At the HSE06 level, an interstitial carbon atom in diamond cubic Si (space group Fd-3m) (charge -1, spin 1/2, about Cs symmetry, nucleus: Si with 1 C at 1.81 Å and 3 Si at 2.32 to 2.44 Å, 2.71 Å from the atom with the most spin) (remark: the isotropic part lacks core polarization) shows a smallest-magnitude principal value of the ²⁹Si hyperfine tensor of -44.1 MHz, a ²⁹Si A-tensor principal component of second-largest magnitude of -44.7 MHz and a ²⁹Si principal hyperfine coupling constant of largest magnitude of -46.9 MHz.